First-principles data

Calculations on intermediate, acid hydrolysis of Ge-Si in Ge(SiH$_3$)$_3$-SiH$_3$ by H$_3$O⁺ (aq), SiGe cluster model (3 further explicit waters, etchant at 1 mol/L, dissociative path; at this point: with the bond broken and nothing in its place) with ωB97M-V/SMD//B3LYP-D4 yield a Ge(central)–Si(leaving) Wiberg index of 0.17, an IAO partial charge of the central Ge of 0.12 e and an IAO charge on the leaving Si of 0.76 e. Calculations on the transition state in the aqueous cleavage of the Ge-Si bond of GeH(SiH3)2-SiH3 (a cluster model of SiGe) by water (helped by H3PO4) (3 further explicit waters, etchant at 1 mol/L, direct path with no adduct; at this point: Ge-O forms, Ge-Si breaks and 2 H transfers) with ωB97M-V/SMD//B3LYP-D4 yield a Ge(central)–Si(leaving) Wiberg index of 0.14, an IAO partial charge of the central Ge of 0.37 e, an IAO charge on the leaving Si of -0.04 e and a WBI(Ge–O, forming) of 0.50. With ωB97M-V/SMD//B3LYP-D4, we obtain for the intermediate in the aqueous oxidation of GeH$_2$(SiH$_3$)-SiH$_3$ (a cluster model of SiGe) by H$_2$O$_2$ at the Ge-Si bond (2 further explicit waters, etchant at 1 mol/L, multistep oxidation; at this point: with the bond whole) a Ge(central)–Si(leaving) Wiberg index of 0.91, an IAO partial charge of the central Ge of 0.01 e and an IAO charge on the leaving Si of 0.56 e. Calculations on the first transition structure for solution-phase (water) oxidation of the Ge–Si linkage of Ge(OH)F$_2$–SiH$_3$, a cluster model of SiGe, by HO$_2$⁻ (3 further explicit waters, etchant at 1 mol/L, multistep oxidation; at this point: Ge-O forms and 2 H transfers) with ωB97M-V/SMD//B3LYP-D4 yield a Ge(central)–Si(leaving) Wiberg index of 0.90, an IAO partial charge of the central Ge of 1.40 e, an IAO charge on the leaving Si of 0.44 e and a WBI(Ge–O, forming) of 0.08. Calculations on the first activated complex in the rupture of the Ge–Si linkage of GeH(SiH$_3$)$_2$-SiH$_3$ (cluster representing SiGe) by H2O with the participation of NH$_3$ in the aqueous phase (3 further explicit waters, etchant at 1 mol/L, direct path with no adduct; at this point: Ge-O forms, Ge-Si breaks and H transfer) with ωB97M-V/SMD//B3LYP-D4 yield a Ge(central)–Si(leaving) Wiberg index of 0.49, an IAO partial charge of the central Ge of 0.34 e, an IAO charge on the leaving Si of -0.04 e and a WBI(Ge–O, forming) of 0.56.